Simulation summary

ZnCd3STe3 (P3m1) was studied in HSE06 hybrid DFT, where its theoretical energy gap equals 0.89 eV.
BeCdGe2As4 (I-4) was studied in TASK, where its theoretical energy gap equals 0.99 eV.
Rb2SnTeO6 (R3) (on the lattice of K2SnTeO6) was studied in r2SCAN meta-GGA, where its theoretical energy gap equals 3.43 eV.
Within HSE06 hybrid DFT, AgHg2AlTe4 (I-42m) (at 6 GPa) is found to have a theoretical energy gap of 1.29 eV.
Within HISS+SOC, Ge2Bi2S5 (P-3m1) is found to have a theoretical energy gap of 0.77 eV.
Within DFT (PBEsol), CdZrPbO5 (P-1) is found to have a theoretical energy gap of 1.17 eV.
Zn4STe3 (Pmm2) was studied in HSE06 hybrid DFT, where its theoretical energy gap equals 1.90 eV.
Within r2SCAN meta-GGA, Mn3Ag3O4 (R-3m) (remark: not the ground state) is found to have a theoretical energy gap of 0.00 eV.
Within OFR2, Zr3Au2Cd (P4/mmm) is found to have a theoretical energy gap of 0.00 eV.
AuCu2SbS4 (I-42m) (+1% [001] uniaxial strain) was studied in HSE06 hybrid DFT (remark: doubtful), where its theoretical energy gap equals 0.54 eV.
Within DFT-LDA, ZnPdPtSi2 (C2) is found to have a theoretical energy gap of 0.00 eV.
SnTl2Se2O8 (R-3m) was studied in DFT-LDA, where its theoretical energy gap equals 2.30 eV.
Within HSE06 hybrid DFT, MgBeGe2AsP3 (P1) is found to have a theoretical energy gap of 1.69 eV.
Na2SnZrS4 (P2/m) was studied in DFT (PBEsol), where its theoretical energy gap equals 0.00 eV.
Within PBEsol+D3(BJ), antimony(III) bromide (P-1) (remark: doubtful) is found to have a theoretical energy gap of 1.97 eV.
Within DD-RSH-CAM, GaAl2PAs2 (I-4m2) ((001) biaxial strain, ε = +1.2%) is found to have a theoretical energy gap of 2.02 eV.